Calculated properties

monoclinic Fe₆Ga₂Al in C2/m | r2SCAN meta-GGA | energy of formation: -0.13 eV per atom
tausonite (SrTiO₃) | r²SCAN (on a learned potential's structures, which DFT didn't relax again where its forces were small, with any size correction from that potential's own relaxations) | migration barrier for interstitial Cu along the easiest path: 1.136 eV